Computed values

Rb2Tl2Br5 (Ima2, No. 46) was studied in r2SCAN+rVV10, where its electrons per atom (filled shells, Rb 4p) equals 6.0, its band centre from the Fermi level (filled shells, Rb 4p) equals -10.90 eV, its electrons per atom (filled shells, Tl 6s) equals 1.7, its band centre from the Fermi level (filled shells, Tl 6s) equals -4.76 eV, its electrons per atom (filled shells, Tl 6p) equals 1.0 and its electrons per atom (filled shells, Br 4p) equals 5.5.
Within r2SCAN, BaCu2Zn3 (P6/mmm, No. 191) is found to have an electrons per atom (filled shells, Ba 5p) of 6.0, a band centre from the Fermi level (filled shells, Ba 5p) of -13.42 eV, an electrons per atom (filled shells, Cu 3d) of 9.8, a band centre from the Fermi level (filled shells, Cu 3d) of -3.07 eV, an electrons per atom (filled shells, Zn 3d) of 10 and a band centre from the Fermi level (filled shells, Zn 3d) of -7.45 eV.
silica (SiO2) (P213, No. 198) was studied in r2SCAN, where its electrons per atom (filled shells, Si 3p) equals 0.9, its band centre from the valence band top (filled shells, Si 3p) equals -4.53 eV, its electrons per atom (filled shells, O 2p) equals 5.2 and its band centre from the valence band top (filled shells, O 2p) equals -2.64 eV.
La2PdPt4Sn3 (P-4m2, No. 115) was studied in r2SCAN, where its electrons per atom (filled shells, La 5d) equals 2.0, its band centre from the Fermi level (filled shells, La 5d) equals -2.63 eV, its electrons per atom (filled shells, La 4f) equals 0.2, its band centre from the Fermi level (filled shells, La 4f) equals -1.90 eV, its electrons per atom (filled shells, Pd 4d) equals 9.3 and its band centre from the Fermi level (filled shells, Pd 4d) equals -2.60 eV.
Ti2Rh2Sn (P4/mbm, No. 127) was studied in r2SCAN, where its electrons per atom (filled shells, Sn 5p) equals 2.9 and its band centre from the Fermi level (filled shells, Sn 5p) equals -3.65 eV.
Within r2SCAN, MgIn (R-3m, No. 166) is found to have an electrons per atom (filled shells, In 5s) of 1.5, a band centre from the Fermi level (filled shells, In 5s) of -5.15 eV, an electrons per atom (filled shells, In 5p) of 2.7 and a band centre from the Fermi level (filled shells, In 5p) of -2.87 eV.
Within r2SCAN, MoPt6Al (P4/mmm, No. 123) is found to have an electrons per atom (filled shells, Mo 4d) of 5.0, a band centre from the Fermi level (filled shells, Mo 4d) of -3.61 eV, an electrons per atom (filled shells, Pt 5d) of 8.9, a band centre from the Fermi level (filled shells, Pt 5d) of -4.00 eV, an electrons per atom (filled shells, Al 3p) of 2.1 and a band centre from the Fermi level (filled shells, Al 3p) of -5.20 eV.
Ba2CuAu3Sn4 (P-4m2, No. 115) was studied in r2SCAN, where its electrons per atom (filled shells, Sn 5s) equals 1.6, its band centre from the Fermi level (filled shells, Sn 5s) equals -7.23 eV, its electrons per atom (filled shells, Sn 5p) equals 3.2 and its band centre from the Fermi level (filled shells, Sn 5p) equals -2.72 eV.
KAsH2 (Pmmn, No. 59) was studied in r2SCAN, where its electrons per atom (filled shells, K 3p) equals 6.0, its band centre from the valence band top (filled shells, K 3p) equals -14.24 eV, its electrons per atom (filled shells, As 4s) equals 1.6, its band centre from the valence band top (filled shells, As 4s) equals -10.20 eV, its electrons per atom (filled shells, As 4p) equals 4.0 and its band centre from the valence band top (filled shells, As 4p) equals -2.35 eV.
Co3OF5 (Pmn21, No. 31) was studied in r2SCAN+U, where its electrons per atom (filled shells, Co 3d) equals 7.0, its band centre from the valence band top (filled shells, Co 3d) equals -2.99 eV, its electrons per atom (filled shells, O 2p) equals 5.0, its band centre from the valence band top (filled shells, O 2p) equals -2.79 eV, its electrons per atom (filled shells, F 2p) equals 5.7 and its band centre from the valence band top (filled shells, F 2p) equals -4.42 eV.
Sr16Cu8O16(BO3)(CO3)7 (P1, No. 1) was studied in r2SCAN, where its electrons per atom (filled shells, Cu 3d) equals 9.2, its band centre from the Fermi level (filled shells, Cu 3d) equals -2.54 eV, its electrons per atom (filled shells, B 2p) equals 1.0, its band centre from the Fermi level (filled shells, B 2p) equals -4.70 eV, its electrons per atom (filled shells, C 2p) equals 1.4 and its band centre from the Fermi level (filled shells, C 2p) equals -7.56 eV.
RhCu2Au (P4/mmm) was studied in r2SCAN, where its electrons per atom (filled shells, Rh 4d) equals 8.4, its band centre from the Fermi level (filled shells, Rh 4d) equals -2.39 eV, its electrons per atom (filled shells, Cu 3d) equals 9.7, its band centre from the Fermi level (filled shells, Cu 3d) equals -2.55 eV, its electrons per atom (filled shells, Au 5d) equals 9.7 and its band centre from the Fermi level (filled shells, Au 5d) equals -4.80 eV.
Within r2SCAN, Nb2Co2Zn (P4/mbm, No. 127) is found to have an electrons per atom (filled shells, Nb 4d) of 4.5, a band centre from the Fermi level (filled shells, Nb 4d) of -2.65 eV, an electrons per atom (filled shells, Co 3d) of 7.8, a band centre from the Fermi level (filled shells, Co 3d) of -2.28 eV, an electrons per atom (filled shells, Zn 3d) of 9.9 and a band centre from the Fermi level (filled shells, Zn 3d) of -7.20 eV.
Within r2SCAN, NbReSi (Ima2) is found to have an electrons per atom (filled shells, Nb 4d) of 4.3, a band centre from the Fermi level (filled shells, Nb 4d) of -3.21 eV, an electrons per atom (filled shells, Re 5d) of 6.1, a band centre from the Fermi level (filled shells, Re 5d) of -3.11 eV, an electrons per atom (filled shells, Si 3p) of 2.8 and a band centre from the Fermi level (filled shells, Si 3p) of -4.45 eV.
SrMgCo(PO4)2 (P-1) was studied in r2SCAN+U, where its electrons per atom (filled shells, Co 3d) equals 7.2, its band centre from the valence band top (filled shells, Co 3d) equals -2.20 eV, its electrons per atom (filled shells, P 3p) equals 1.0, its band centre from the valence band top (filled shells, P 3p) equals -5.59 eV, its electrons per atom (filled shells, O 2p) equals 5.1 and its band centre from the valence band top (filled shells, O 2p) equals -3.34 eV.
Within r2SCAN, Hf4Zr3 (P63/m) is found to have an electrons per atom (filled shells, Hf 5d) of 3.0, a band centre from the Fermi level (filled shells, Hf 5d) of -1.72 eV, an electrons per atom (filled shells, Zr 4d) of 3.1 and a band centre from the Fermi level (filled shells, Zr 4d) of -1.63 eV.
Within r2SCAN, Cu2RhSe4 (P2/m, No. 10) is found to have an electrons per atom (filled shells, Cu 3d) of 9.7, a band centre from the Fermi level (filled shells, Cu 3d) of -2.54 eV, an electrons per atom (filled shells, Rh 4d) of 8.0, a band centre from the Fermi level (filled shells, Rh 4d) of -2.79 eV, an electrons per atom (filled shells, Se 4p) of 4.4 and a band centre from the Fermi level (filled shells, Se 4p) of -3.82 eV.
Within r2SCAN+rVV10, CePaSe3 (Pnma) is found to have an electrons per atom (filled shells, Ce 5d) of 1.8, an electrons per atom (filled shells, Ce 4f) of 1.3, a band centre from the Fermi level (filled shells, Ce 4f) of -0.62 eV, an electrons per atom (filled shells, Pa 6d) of 2.5, an electrons per atom (filled shells, Pa 5f) of 1.8 and a band centre from the Fermi level (filled shells, Pa 5f) of -1.09 eV.
La14ScAl (P4/mmm, No. 123) was studied in r2SCAN, where its electrons per atom (filled shells, Al 3p) equals 2.0 and its band centre from the Fermi level (filled shells, Al 3p) equals -1.28 eV.
Within r2SCAN, NaLuZn2F8 (I422, No. 97) is found to have an electrons per atom (filled shells, F 2p) of 5.7 and a band centre from the valence band top (filled shells, F 2p) of -2.63 eV.
RbPu2Cl5 (I4/mcm, No. 140) was studied in r2SCAN+U, where its electrons per atom (filled shells, Cl 3p) equals 5.4 and its band centre from the valence band top (filled shells, Cl 3p) equals -5.77 eV.
C2H4O6P2Sn2 (P21/c) was studied in r2SCAN+rVV10, where its electrons per atom (filled shells, C 2p) equals 3.4, its band centre from the valence band top (filled shells, C 2p) equals -4.88 eV, its electrons per atom (filled shells, P 3p) equals 1.3, its band centre from the valence band top (filled shells, P 3p) equals -5.88 eV, its electrons per atom (filled shells, O 2p) equals 5.0 and its band centre from the valence band top (filled shells, O 2p) equals -3.70 eV.
Within r2SCAN+U, EuFeP2O7 (P-1, No. 2) is found to have an electrons per atom (filled shells, Eu 5d) of 0.8, a band centre from the valence band top (filled shells, Eu 5d) of -7.76 eV, an electrons per atom (filled shells, Eu 4f) of 7.0, a band centre from the valence band top (filled shells, Eu 4f) of -0.07 eV, an electrons per atom (filled shells, Fe 3d) of 6.2 and a band centre from the valence band top (filled shells, Fe 3d) of -6.09 eV.
lukkulaisvaaraite (Ag2Pd14Te9) was studied in r2SCAN, where its electrons per atom (filled shells, Te 5p) equals 4.1 and its band centre from the Fermi level (filled shells, Te 5p) equals -4.23 eV.